DFT results

* Gd2MoO6 in I41/acd, at 600 K: DFT (r2SCAN) median phonon MFP for thermal transport 1.1 nm, median phonon group velocity (heat-carrying modes) 2.4 km s⁻¹, thermal-conductivity-weighted median phonon lifetime 0.55 ps
* AlO6Y3 in Cmc2_1, temp. 600 K: DFT (r2SCAN) median phonon MFP for thermal transport 18 nm, median phonon group velocity (heat-carrying modes) 3.5 km s⁻¹, thermal-conductivity-weighted median phonon lifetime 3.8 ps
* alpha-Mg2V2O7 in P21/c, at 300 K: DFT (r2SCAN) median phonon MFP for thermal transport 52 nm, median phonon group velocity (heat-carrying modes) 3.8 km s⁻¹, thermal-conductivity-weighted median phonon lifetime 10 ps
* hexagonal gallium sesquisulfide, temp. 600 K: DFT (r2SCAN) median phonon MFP for thermal transport 71 nm, median phonon group velocity (heat-carrying modes) 2.4 km s⁻¹, thermal-conductivity-weighted median phonon lifetime 20 ps
* SrAcAl3O7 in Cmm2, at 600 K: DFT (r2SCAN) median phonon MFP for thermal transport 18 nm, median phonon group velocity (heat-carrying modes) 2.8 km s⁻¹, thermal-conductivity-weighted median phonon lifetime 6.4 ps
* B4CaS7 in Pmn2_1, temp. 600 K: DFT (r2SCAN) median phonon MFP for thermal transport 2.3 nm, median phonon group velocity (heat-carrying modes) 2.3 km s⁻¹, thermal-conductivity-weighted median phonon lifetime 1.1 ps
* BaO5PdTb2 in P4/mbm, temp. 600 K: DFT (r2SCAN) median phonon MFP for thermal transport 4.2 nm, median phonon group velocity (heat-carrying modes) 2.5 km s⁻¹, thermal-conductivity-weighted median phonon lifetime 2.0 ps
* AlGaTe4Zn in I-4, temp. 600 K: r²SCAN+rVV10 median phonon MFP for thermal transport 48 nm, median phonon group velocity (heat-carrying modes) 1.9 km s⁻¹, thermal-conductivity-weighted median phonon lifetime 24 ps
* monoclinic silicon arsenide, temp. 300 K: r²SCAN+rVV10 median phonon MFP for thermal transport 140 nm, median phonon group velocity (heat-carrying modes) 2.5 km s⁻¹, thermal-conductivity-weighted median phonon lifetime 47 ps
* MoO5P in P4/n, temp. 300 K: r²SCAN+U+rVV10 median phonon MFP for thermal transport 43 nm, median phonon group velocity (heat-carrying modes) 3.3 km s⁻¹, thermal-conductivity-weighted median phonon lifetime 13 ps
* calcite-type manganese(II) carbonate, temp. 300 K: r²SCAN+U median phonon MFP for thermal transport 15 nm, median phonon group velocity (heat-carrying modes) 3.1 km s⁻¹, thermal-conductivity-weighted median phonon lifetime 4.3 ps
* ordered In0.25Ga0.75N in P-43m, temp. 600 K: DFT (r2SCAN) median phonon MFP for thermal transport 79 nm, median phonon group velocity (heat-carrying modes) 3.4 km s⁻¹, thermal-conductivity-weighted median phonon lifetime 21 ps
* Ca5Sb2Te2 in Cmce, temp. 300 K: r²SCAN+rVV10 median phonon MFP for thermal transport 16 nm, median phonon group velocity (heat-carrying modes) 2.2 km s⁻¹, thermal-conductivity-weighted median phonon lifetime 7.2 ps
* CaCu2O4 in I4_1/a, temp. 600 K: DFT (r2SCAN) median phonon MFP for thermal transport 25 nm, median phonon group velocity (heat-carrying modes) 3.6 km s⁻¹, thermal-conductivity-weighted median phonon lifetime 6.4 ps
* B4O12Sc3Y in P-1, temp. 300 K: DFT (r2SCAN) median phonon MFP for thermal transport 24 nm, median phonon group velocity (heat-carrying modes) 3.8 km s⁻¹, thermal-conductivity-weighted median phonon lifetime 5.8 ps
* As4Hf2Ni2Pd2Ti in Pm, temp. 600 K: DFT (r2SCAN) median phonon MFP for thermal transport 29 nm, median phonon group velocity (heat-carrying modes) 2.4 km s⁻¹, thermal-conductivity-weighted median phonon lifetime 9.6 ps
* rhombohedral calcium uranate, temp. 600 K: DFT (r2SCAN) median phonon MFP for thermal transport 8.1 nm, median phonon group velocity (heat-carrying modes) 3.0 km s⁻¹, thermal-conductivity-weighted median phonon lifetime 3.1 ps
* FMoO4Tb in P2_1/c, temp. 600 K: DFT (r2SCAN) median phonon MFP for thermal transport 11 nm, median phonon group velocity (heat-carrying modes) 2.4 km s⁻¹, thermal-conductivity-weighted median phonon lifetime 3.5 ps
* AlBa4O8Sb in Cmmm, temp. 600 K: DFT (r2SCAN) median phonon MFP for thermal transport 21 nm, median phonon group velocity (heat-carrying modes) 2.6 km s⁻¹, thermal-conductivity-weighted median phonon lifetime 5.6 ps
* Zn2GeTe4 in I-42m, at 300 K: r²SCAN+rVV10 median phonon MFP for thermal transport 83 nm, median phonon group velocity (heat-carrying modes) 1.7 km s⁻¹, thermal-conductivity-weighted median phonon lifetime 47 ps
* betaII-lithium iron silicate, temp. 600 K: r²SCAN+U median phonon MFP for thermal transport 23 nm, median phonon group velocity (heat-carrying modes) 3.3 km s⁻¹, thermal-conductivity-weighted median phonon lifetime 5.6 ps
* α-calcium chromite, temp. 300 K: r²SCAN+U median phonon MFP for thermal transport 64 nm, median phonon group velocity (heat-carrying modes) 4.5 km s⁻¹, thermal-conductivity-weighted median phonon lifetime 12 ps
* GeVO4 in I41md, at 300 K: r²SCAN+U median phonon MFP for thermal transport 49 nm, median phonon group velocity (heat-carrying modes) 4.5 km s⁻¹, thermal-conductivity-weighted median phonon lifetime 9.7 ps
* Bi2O5Ti in Cmc2_1, temp. 300 K: DFT (r2SCAN) median phonon MFP for thermal transport 5.4 nm, median phonon group velocity (heat-carrying modes) 1.9 km s⁻¹, thermal-conductivity-weighted median phonon lifetime 3.5 ps
* silver(I,III) oxide in P2_1/c, temp. 600 K: DFT (r2SCAN) median phonon MFP for thermal transport 4.7 nm, median phonon group velocity (heat-carrying modes) 1.9 km s⁻¹, thermal-conductivity-weighted median phonon lifetime 2.7 ps
* Ge2TeSe in R3m, at 300 K: r²SCAN+rVV10 median phonon MFP for thermal transport 14 nm, median phonon group velocity (heat-carrying modes) 1.5 km s⁻¹, thermal-conductivity-weighted median phonon lifetime 8.9 ps
* Ba4Ga2S5Te2 in P4/mbm, temp. 600 K: r²SCAN+rVV10 median phonon MFP for thermal transport 17 nm, median phonon group velocity (heat-carrying modes) 2.1 km s⁻¹, thermal-conductivity-weighted median phonon lifetime 6.8 ps
* MnAsS4 in C2/m, at 600 K: r²SCAN+rVV10 median phonon MFP for thermal transport 26 nm, median phonon group velocity (heat-carrying modes) 3.6 km s⁻¹, thermal-conductivity-weighted median phonon lifetime 6.0 ps
* olivine-type GeMg2S4, temp. 300 K: DFT (r2SCAN) median phonon MFP for thermal transport 39 nm, median phonon group velocity (heat-carrying modes) 3.1 km s⁻¹, thermal-conductivity-weighted median phonon lifetime 11 ps
* Cs3InO3 in P21/c, at 300 K: r²SCAN+rVV10 median phonon MFP for thermal transport 11 nm, median phonon group velocity (heat-carrying modes) 1.4 km s⁻¹, thermal-conductivity-weighted median phonon lifetime 7.8 ps
* Bi2O6Sr in P-31m, temp. 300 K: DFT (r2SCAN) median phonon MFP for thermal transport 40 nm, median phonon group velocity (heat-carrying modes) 2.2 km s⁻¹, thermal-conductivity-weighted median phonon lifetime 16 ps
* beta-lead(IV) oxide in P4_2/mnm, temp. 600 K: DFT (r2SCAN) median phonon MFP for thermal transport 12 nm, median phonon group velocity (heat-carrying modes) 2.6 km s⁻¹, thermal-conductivity-weighted median phonon lifetime 5.0 ps